First-principles data

Co in P6₃/mmc, no. 194, under (11-20)[0001] shear, all other stress components relaxed by GGA-PBEsol (remark: past the first instability in PBEsol) => shortest Co–Co bond length at peak stress among bonds present in the unstrained crystal 2.34 Å, largest separation of initially neighboring cobalt atoms at the highest stress reached 2.65 Å